First-principles data

We ran dielectric-dependent PBE0 on the 4H-SiC–a-Hf₀.₇Sr₀.₃O₁.₇ interface (remark: a learned potential made the glass) and found that its calculated insulator bandgap Eg is 6.071 eV.
When the 4H-SiC–a-Sc₀.₉Sr₀.₁O₁.₄₅ interface is calculated with dielectric-dependent PBE0 (remark: a learned potential made the glass), the calculated insulator bandgap Eg is 5.912 eV.
We ran dielectric-dependent PBE0 on the single-layer MoS₂–a-PO₂.₁₄N₀.₂₄ interface (remark: a learned potential made the glass; this method failed its lab check) and found that its calculated insulator bandgap Eg is 8.677 eV.
When amorphous GeO2 on GaN is calculated with dielectric-dependent PBE0 (remark: a learned potential made the glass), the calculated insulator bandgap Eg is 6.645 eV.
When the InAs–a-Si₀.₅Zr₀.₅O₁.₄₅N₀.₃₆ interface is calculated with dielectric-dependent PBE0 (remark: a learned potential made the glass; this method failed its lab check), the calculated insulator bandgap Eg is 5.755 eV.
We ran dielectric-dependent PBE0 on the Si–a-Ta₀.₉Pr₀.₁O₂.₄ interface (remark: a learned potential made the glass; this method failed its lab check; 4f levels left out) and found that its calculated insulator bandgap Eg is 5.580 eV.
We ran dielectric-dependent PBE0 on the single-layer MoTe₂–a-Al₀.₇Ta₀.₃O₁.₈ interface (remark: a learned potential made the glass; this method failed its lab check) and found that its calculated insulator bandgap Eg is 6.644 eV.
When amorphous Si0.8Ca0.2O1.31N0.33 on GaN is calculated with dielectric-dependent PBE0 (remark: a learned potential made the glass), the calculated insulator bandgap Eg is 6.890 eV.
When amorphous P2O5 on GaAs is calculated with dielectric-dependent PBE0 (remark: a learned potential made the glass; this method failed its lab check), the calculated insulator bandgap Eg is 8.908 eV.
When amorphous Hf0.7Sc0.3O1.85 on 4H-SiC is calculated with dielectric-dependent PBE0 (remark: a learned potential made the glass), the calculated insulator bandgap Eg is 6.205 eV.
We ran dielectric-dependent PBE0 on amorphous Mg0.8B0.2O1.1 on GaN (remark: a learned potential made the glass) and found that its calculated insulator bandgap Eg is 6.463 eV.
When amorphous Be0.9Er0.1O1.05 on Ge is calculated with dielectric-dependent PBE0 (remark: a learned potential made the glass; this method failed its lab check; 4f levels left out), the calculated insulator bandgap Eg is 7.703 eV.
We ran dielectric-dependent PBE0 on amorphous Tm0.7Al0.3O0.91N0.39 on SiGe3 (remark: a learned potential made the glass; this method failed its lab check; 4f levels left out) and found that its calculated insulator bandgap Eg is 4.201 eV.
When the 4H-SiC–a-Ta₂Zr₂O₉ interface is calculated with dielectric-dependent PBE0 (remark: a learned potential made the glass), the calculated insulator bandgap Eg is 5.555 eV.
We ran dielectric-dependent PBE0 on the InGaSb₂–a-Nb₂Si₂O₉ interface (remark: a learned potential made the glass; this method failed its lab check) and found that its calculated insulator bandgap Eg is 6.696 eV.
When the 4H-SiC–a-Al₀.₇Sr₀.₃O₁.₃₅ interface is calculated with dielectric-dependent PBE0 (remark: a learned potential made the glass), the calculated insulator bandgap Eg is 6.607 eV.
When the 4H-SiC–a-Al₀.₈Nd₀.₂O₁.₅ interface is calculated with dielectric-dependent PBE0 (remark: a learned potential made the glass; 4f levels left out), the calculated insulator bandgap Eg is 6.722 eV.
We ran dielectric-dependent PBE0 on the single-layer MoS₂–a-SiO₁.₄₅N₀.₃₆ interface (remark: a learned potential made the glass; this method failed its lab check) and found that its calculated insulator bandgap Eg is 7.396 eV.
We ran dielectric-dependent PBE0 on the 4H-SiC–a-Al₀.₅La₀.₅O₁.₂₉N₀.₁₄ interface (remark: a learned potential made the glass) and found that its calculated insulator bandgap Eg is 5.157 eV.
When the 4H-SiC–a-Ga₀.₆Y₀.₄O₁.₂₉N₀.₁₄ interface is calculated with dielectric-dependent PBE0 (remark: a learned potential made the glass), the calculated insulator bandgap Eg is 4.812 eV.
When the Ge–a-P₀.₉Ga₀.₁O₂.₄ interface is calculated with dielectric-dependent PBE0 (remark: a learned potential made the glass; this method failed its lab check), the calculated insulator bandgap Eg is 8.883 eV.
We ran dielectric-dependent PBE0 on the AlGaAs₂–a-LaO₁.₂₉N₀.₁₄ interface (remark: a learned potential made the glass; this method failed its lab check) and found that its calculated insulator bandgap Eg is 3.918 eV.
We ran dielectric-dependent PBE0 on the single-layer MoS₂–a-Ta₀.₇Ca₀.₃O₁.₂₅N₀.₅₃ interface (remark: a learned potential made the glass; this method failed its lab check) and found that its calculated insulator bandgap Eg is 4.198 eV.
When amorphous Al2Mg2O5 on Ga2AsP is calculated with dielectric-dependent PBE0 (remark: a learned potential made the glass; this method failed its lab check), the calculated insulator bandgap Eg is 6.592 eV.